compound	space group	functional	result
BaMgYTaO6	F-43m	rMS-RPBEl	electron effective mass 0.79 m_e
Y2PdAg	Fm-3m	r2SCAN-L	near-Fermi-level density of states (DOS, window half-width ≈ 0.2 eV) 0.722 states/eV per atom; Fermi velocity averaged over the Fermi surface 5.280 10⁵ m/s
CrP2Se6	R3	HSE06 hybrid DFT	near-Fermi-level density of states (DOS, window half-width ≈ 0.2 eV) 0.185 states/eV per atom; degree of spin polarisation around EF 99.85 %; largest atomic spin magnetic moment 3.074 μ_B
KCu2AsO4	I222	HSE06 hybrid DFT	formation energy from the elements -1.16 eV per atom